* clean (110) facet of W, reaction WCl5 → WCl4* + Cl* at a full inhibitor layer of aniline (bound by aniline → C6H6N* + ½ H2; 2.7 per nm²), less one molecule per cell,, lateral cell area 1.48 nm², under 10 Pa of gas: transition-state theory on optB88-vdW//r2SCAN+rVV10 (remark: not checked against measurements; an upper limit; with estimated vibrations) log10 of the probability of reaction per gas-surface collision at 400 °C 0.0